Q: What does r²SCAN give for a neutral vanadium-on-Ti antisite in TiNbV₄ [F4̄3m] (24-atom simulation cell, with respect to the elemental phases)?
A: The formation energy is 0.15 eV.

Task: estimate the N12 result for V(In)× (site 2 of 2) in RbScIn₂Cl₆ [R3] (30-atom simulation cell, with respect to the elemental phases) (remark: doubtful: it includes the strain energy of another functional's geometry).
Answer: formation energy 0.70 eV

Q: What does HSE06 give for 9R-BaGeO3 [R-3m]?
A: The computed band gap is 3.77 eV.

Q: What does LAK give for Ni6TiSiGe3 [P-6m2] (remark: doubtful: it includes the strain energy of another functional's geometry)?
A: The energy of mixing from Ni6TiGe4 and Ni6TiSi4 in the P-6m2 structure is -17.76 meV/atom.

Task: estimate the HSE06 result for MgCdO₂ [I4̄2d].
Answer: computed widest gap near the Fermi level 2.654 eV and computed gap between filled and empty levels 2.654 eV

Task: estimate the MS1 result for the (110) surface of TiNiAl2 [P4/mmm] (6.0 Å film) (remark: doubtful: it includes the strain energy of another functional's geometry).
Answer: surface energy 1.92 J/m²

Task: estimate the r²SCAN result for Ti₄PbSiN₂ [P2/m].
Answer: volume 13.9 Å³ per atom

Task: estimate the PET-OMAD-S (machine-learned potential) result for Sn(Ge)× (site 5 of 5) in SnGe₁₁ [C222] (Sn-rich environment, 24 atoms per supercell).
Answer: formation energy 0.24 eV

Q: What does PBEsol+D3 give for Cs₄Cl₃Br(100) [I4/mmm] (3.5 Å thick film)?
A: The computed band gap is 4.24 eV.

Task: estimate the PBEsol result for Luᵢ× in Fr₃LuF₆ [I4/m] (calculated in a cell of 30 atoms) (remark: doubtful).
Answer: net spin moment of the cell 0.336 μB and largest spin moment on one atom 0.012 μB

Task: estimate the r²SCAN+rVV10 result for Taᵢ× in HfTa₃C₂ [P6₃/mmc] (calculated in a cell of 48 atoms).
Answer: density of states within about 0.4 eV of the Fermi level 0.484 states/eV per atom

Q: What does vdW-DF2 give for a neutral O interstitial in Ag14SnGe [Amm2] (32-atom cell)?
A: The density of states within about 0.4 eV of the Fermi level is 0.287 states/eV per atom.

Task: estimate the MS-B86bl result for BaNi₃P₂(100) [C2/m] (6.6 Å thick film) (remark: doubtful: it includes the strain energy of another functional's geometry).
Answer: surface energy 0.90 J/m²

Q: What does HSE06 give for W4Mo3C7 [P-6m2]?
A: The bulk modulus is 410 GPa.

Q: What does MS0 give for Ta₂Pd [Fmmm]?
A: The density of states within about 0.2 eV of the Fermi level is 0.763 states/eV per atom and the mean Fermi velocity is 4.617 10⁵ m/s.

Task: estimate the LDA result for V(In)× (site 2 of 4) in In₂AlAs₂Sb [P1] (calculated in a cell of 24 atoms).
Answer: computed gap between filled and empty levels 0.000 eV

Q: What does rVV10 give for Zr₄S₇Se [Cm] (remark: without LO-TO splitting)?
A: The highest zone-center phonon is 312 cm⁻¹.

Task: estimate the PBEsol result for V(Al)× (site 2 of 4) in ScHf₃Al₈ [P3m1] (calculated in a cell of 36 atoms).
Answer: density of states within about 0.4 eV of the Fermi level 0.537 states/eV per atom

Q: What does HSE06 give for P substituting for N (next to 4 Ti and 2 W) in Ti2W2N3 [I4/mmm] (1 in 15)?
A: The density of states within about 0.4 eV of the Fermi level is 0.284 states/eV per atom.

Task: estimate the r²SCAN result for a neutral Cu vacancy (next to 10 Cu and 2 Ni) in CoNi2Cu5 [Pm] (32-atom cell, from the pure elements).
Answer: formation energy 1.29 eV

Task: estimate the PBEsol result for Ta(Zr) in HfZr₂B₆ [P6/mmm] (1 out of 12).
Answer: substitution energy 0.91 eV

Q: What does PBEsol give for V(Al)× (6-fold site) in Co₂AgCu₂Al₅ [Cm] (30-atom simulation cell, with respect to the elemental phases)?
A: The formation energy is 2.66 eV.

Q: What does SG4 give for Sc₃Rh₂Al [P4/mmm] (remark: doubtful)?
A: The density of states within about 0.2 eV of the Fermi level is 0.461 states/eV per atom.

Task: estimate the r²SCAN+D3(BJ) result for a sheet of NbSnS2Se2 [C2/m] (2 layers).
Answer: density of states within about 0.2 eV of the Fermi level 0.438 states/eV per atom

Q: What does HSE06 give for Pt substituting for Ti (site 2 of 3) in TiTaO4 [Cmm2] (1 in 6) (remark: doubtful: it includes the strain energy of another functional's geometry)?
A: The substitution energy is 7.15 eV.

Q: What does r²SCAN give for As(Cu) in chalcopyrite copper aluminum selenide [I4̄2d] (1 out of 10)?
A: The lattice constant a is 5.619 Å, the lattice constant c is 11.14 Å and the change in volume per atom is 1.754 %.

Task: estimate the r²SCAN result for C(Se) in rock-salt magnesium selenide [Fm3̄m] (1 out of 27).
Answer: lattice constant a 5.448 Å, mean distance from the doped site to its 6 nearest neighbours 2.504 Å and change in volume per atom -1.377 %

Q: What does SCAN+rVV10 give for Ba₃VO₅ [I4/mcm]?
A: The largest spin moment on one atom is 0.898 μB.

Q: What does rVV10 give for Cd(Al) (next to 1 Al and 3 Te) in GaAl₂Te₃ [C2/m] (1 out of 12) (remark: doubtful)?
A: The net spin moment of the cell is 0.377 μB and the largest spin moment on one atom is 0.060 μB.

Task: estimate the HSE06 result for Y₃Lu₃Ru₄Ni₂ [I4/mmm].
Answer: computed band gap 0.00 eV

Task: estimate the rVV10 result for a 2D sheet of CdHgTe₂ [P2₁/c] (1L).
Answer: hole mass (harmonic mean over directions) 0.606 m_e

Task: estimate the HSE06 result for Ni₆Zn₂N(111) [Fm3̄m] (8.3 Å thick film).
Answer: computed band gap 0.00 eV